monoclinic TiCu<sub>3</sub>O<sub>4</sub> (titanium copper oxide) (P2/m), at 4.5 GPa
functional: LDA+U
maximum local spin moment: 0.686 μB